Formula & System & Functional & Remark & Displacement of Br along the outward surface normal after 14.9 fs [angstrom] & Displacement of Br along the outward surface normal after 30.66 fs [angstrom] & Displacement of Br along the outward surface normal after 45.26 fs [angstrom] & Displacement of Br along the outward surface normal after 63.26 fs [angstrom] & Displacement of Br along the outward surface normal after 84.26 fs [angstrom] & Displacement of Br along the outward surface normal after 111.26 fs [angstrom] \\
\hline
reconstructed clean monoclinic HfO$_2$(001) in which each replaced O then gave way to 2 Br, at 0.9 per nm² & recoil ejection of Br from the surface, PKA: outermost Br with 1 Br–Hf bond to the surface, E$_{PKA}$ = 6.005 eV, direction: outward normal, cell: 1.06 nm², temperature: 0 K, one trajectory & r2SCAN molecular dynamics & the fragment may still share charge with the slab where its flight was stopped & 0.55 & 1.09 & 1.53 & 2.01 & 2.50 & 3.05 \\